Ag5Sn (R32, rhombohedral), +1.2% biaxial strain in the (10-10) plane / r²SCAN / lattice constant c 14.64 Å / density 9.882 g/cm³ / mean distance to the nearest neighbour 2.912 Å / shortest distance from Ag to its first shell of neighbours 2.902 Å / longest distance from Ag to its first shell of neighbours 2.987 Å / strain normal to the (10-10) plane -1.295 %
In5C3N (P63mc) / PBEsol / shear modulus (Hill average) 52.60 GPa / Young's modulus (Hill average) 136.3 GPa / elastic constant C11 194.9 GPa / elastic constant C12 98.94 GPa / elastic constant C13 59.92 GPa / elastic constant C33 178.7 GPa
HfNiC (P-62m, hexagonal) / HSE06 / calculated band gap 0.0 eV
Mn3V2O8 (P-1, triclinic), on the lattice of Zn3V2O8 / r²SCAN / lowest optical phonon at the zone centre (negative if imaginary) -70.93 cm⁻¹
ScN (P-6m2, hexagonal) / HSE06 / lowest optical phonon at the zone centre (negative if imaginary) 83.85 cm⁻¹
ZrMoSi4C6 (Pmm2, orthorhombic) / MACE-MPA-0 (machine-learned potential) / energy of formation -0.1 eV/atom
BeCl2 (I-42d, tetragonal) / HSE12 / calculated smallest direct gap 8.300 eV
Sc2AlF9 (P-3m1, trigonal), -2.4% biaxial strain in the (0001) plane, other dimensions held / PBEsol / lowest optical phonon at the zone centre (negative if imaginary) -59.51 cm⁻¹ / mean electronic relative permittivity 2.169 / long-wavelength refractive index (mean over directions) 1.473 / birefringence (extraordinary less ordinary index) 0.010
TaHfW3 (I4mm) / r2SCAN+rVV10 / volume 17 Å³/atom
LiVPtZn (F-43m) / PET-OMat-S (machine-learned potential) / shear modulus (Hill average) 58.05 GPa / Young's modulus (Hill average) 154.8 GPa / elastic constant C11 189.4 GPa / elastic constant C12 137.3 GPa / elastic constant C44 98.43 GPa / Poisson's ratio (Hill average) 0.333
ZnGaAlSeTe3 (P1, triclinic), on the lattice of ZnInAlSeTe3 / HSE12 / calculated smallest direct gap 2.487 eV
V2Co (Fmmm, orthorhombic) / PBEsol (remark: without LO-TO splitting) / top optical phonon 282 cm-1